{"formula": "Hf4IrZn3", "sg": "Pmmm", "case": "neutral point defect V_{Hf} (next to 8 Zn), 32-atom supercell, referenced to the pure elements", "xc": "HSE06", "remark": "doubtful: it includes the strain energy of another functional's geometry", "formation enthalpy [eV]": 0.95}
{"formula": "CdHg2Te3", "sg": "Pmm2", "case": "neutral point defect Hg_{i}, 24-atom supercell, referenced to the pure elements", "xc": "MACE-MPA-0 (machine-learned potential)", "remark": "doubtful", "formation enthalpy [eV]": 1.22}